Calculated properties

At the DFT (r2SCAN) level, the (001) face of BaPtAl2 (Cmcm) (film thickness 11.0 Å) shows an avg. NN distance r_NN of 2.726 Å, a film thickness (nucleus to nucleus) of 9.528 Å and a shortest interatomic distance of 2.467 Å. At the HSE03 level, the (100) face of CrP2 (C2/m) (film thickness 10.6 Å) (remark: doubtful: it includes the strain energy of another functional's geometry) shows a surface energy σ of 1.7 J m⁻². At the DFT (LDA) level, the Pd_Ru defect (next to 3 Ga, 5 Nb and 6 Ru) in Nb3Ru4Ga (R-3m) (25% Pd substitution) shows a density of electronic states g(E) within roughly 0.4 eV on either side of the Fermi level of 0.788 states/eV per atom. According to DFT (PBEsol), HAlSeO5 (C2/c) has a volume of 11 Å^3/atom. At the DFT (PBEsol) level, VNbO4 (P2/c) shows a net spin moment of 0.3 μ_B/atom. At the DFT (r2SCAN) level, the (100) face of CaLa4Te5 (I4/mmm) (film thickness 9.0 Å) shows a surface energy σ of 0.8 J m⁻². According to r2SCAN-L, a 2D form of InSbS4 (P2/m) (2 layers thick) has a CBM depth below vacuum of 5.9 eV. At the hybrid DFT (HSE06) level, MnS5F (P1) shows a calculated E_gap of 0.0 eV. At the r2SCAN+rVV10 level, the Fe_Pd defect in Pd2In3 (P-3m1) (1 out of 12) (remark: doubtful) shows a density of electronic states g(E) within roughly 0.4 eV on either side of the Fermi level of 0.321 states/eV per atom. At the BEEF-vdW level, a 2D form of Sb3Se4 (C2/m) (2 layers thick) shows an electron work function of 4.9 eV. According to DFT (LDA), the (110) face of IrRhZnSi (F-43m) (film thickness 10.4 Å) has a density of electronic states g(E) within roughly 0.2 eV on either side of the Fermi level of 0.387 states/eV per atom. According to DFT (r2SCAN), W substituting for Hf in HfTiMoSi6 (P2) (1 in 4) has an a of 4.727 Å, a lattice parameter b of 6.539 Å, a c lattice constant of 4.738 Å, a doped-site bond distance d_avg, averaged over the 10 nearest neighbours of 2.656 Å and a relative change in volume per atom of -1.668 %. At the DFT (r2SCAN) level, the Se_S defect in Cu2ZnGeS2Te2 (C2) (1 out of 8) shows a calculated maximum bandgap in the neighbourhood of the Fermi energy of 0.340 eV and a calculated gap between the highest occupied and lowest unoccupied levels of 0.340 eV. According to PET-OMat-S (machine-learned potential), BaAs2P (C2/m) has a B_0 of 36 GPa. According to r2SCAN+rVV10, the Vac_V^{0} defect in Zr2VPt (P4/mmm) (32-atom supercell, referenced to the pure elements) (remark: doubtful: the cells may be in different spin or electronic states, so their differences needn't come from the stated change) has an energy of formation of -0.4 eV. According to DFT (PBEsol), the Na_Hf defect in tetragonal SrHfO3 (I4/mcm) (1 out of 6) (remark: doubtful) has a total magnetic moment per cell of 0.125 μB and a largest on-site spin moment of 0.025 μB.